Calculated properties

At the GGA-PBEsol level, Zn7MgTe8 (I-42m) shows a directionally averaged hole effective mass (harmonic mean) of 0.205 m_e.
At the LAK level, Sn2SiSSe5 (P3m1) shows a directionally averaged hole effective mass (harmonic mean) of 0.599 m_e.
At the vdW-DF3-opt1 level, SnTi2Ba2O8 (C2/m) (remark: doubtful) shows a directionally averaged hole effective mass (harmonic mean) of 1.408 m_e.
According to r²SCAN, CsLuCdTe3 (Cmcm) has a directionally averaged hole effective mass (harmonic mean) of 0.383 m_e.
At the LDA level, α-cristobalite GeO2 (P41212) (-1.6% uniaxial strain along [110]) shows a directionally averaged hole effective mass (harmonic mean) of 2.266 m_e, an energy relative to the unstrained structure of 0.397 meV/atom and a uniaxial stress (+ tensile, − compressive) of -0.547 GPa.
According to r²SCAN, MgCd3Zn2Se6 (Cm) (-1.5% biaxial strain in the (001) plane) has a directionally averaged hole effective mass (harmonic mean) of 0.364 m_e, an energy relative to the unstrained structure of 2.853 meV/atom and an average in-plane normal stress (+ tensile, − compressive) of -1.094 GPa.
According to mBEEF, Ba3Sn2O7 (Cmmm) has a directionally averaged hole effective mass (harmonic mean) of 1.531 m_e.
According to PBEsol+D3(BJ), C8H12 (C2/c) (at 2 gigapascals) has a directionally averaged hole effective mass (harmonic mean) of 4.516 m_e.
According to rev-vdW-DF2, Zn2In2O5 (P-3m1) (remark: doubtful) has a directionally averaged hole effective mass (harmonic mean) of 1.711 m_e and a νH of 0.360.
According to GGA-PBEsol, karrooite (magnesium dititanate) (Cmcm) (+0.8% isotropic strain within the (010) plane) (remark: doubtful) has a directionally averaged hole effective mass (harmonic mean) of 1.078 m_e.
At the r²SCAN level, KCsI2O6 (Pm) (-0.75% isotropic strain within the (001) plane) shows a directionally averaged hole effective mass (harmonic mean) of 0.729 m_e, an energy relative to the unstrained structure of 0.589 meV/atom and an average in-plane normal stress (+ tensile, − compressive) of -0.465 GPa.
According to HISS, C4H4N8O2 (P21/c) (+1.2% uniaxial strain parallel to [001]) (remark: doubtful) has a directionally averaged hole effective mass (harmonic mean) of 3.691 m_e.